formula, space group, theory, result
SrCuGe, P-6m2, DFT-r2SCAN, "signed spin polarisation of the current (majority +, minority −) 0.00 %; ωp,min over all directions 2.18 eV; maximum directional plasma frequency ωp,max 5.58 eV; resistivity–mean free path product 14.7 10⁻¹⁶ Ω m²; best-axis resistivity scaling figure of merit ρ0 × λ 11.3 10⁻¹⁶ Ω m²; ρλ along the worst axis 38.1 10⁻¹⁶ Ω m²"
V6Cu11O26, #2, "r2SCAN+U, with PBEsol+U's ε∞", highest Γ-point phonon frequency including LO–TO splitting 995 cm-1; refractive index for light polarised along the slowest principal axis 2.48
Cu2CdGeS4, I-42m, DFT-r2SCAN, ΔHf -0.5 eV/atom
TiSb2, #140, "Eliashberg theory (on r2SCAN's linear response, with PBEsol's spin-orbit correction)", "linear specific heat coefficient γel (r2SCAN, incl. any SOC correction) 1.24 mJ/(mol K²); anisotropic Migdal–Eliashberg critical temperature Tc (r²SCAN, SOC-corrected where applicable) 0.0 K; EPC constant λ 0.10; Tc (iso. Eliashberg, r2SCAN, incl. any SOC correction) 0.0 K; λ⟨ω²⟩ (r2SCAN, with any SOC correction) 39 meV²; ω_log 15.1 meV"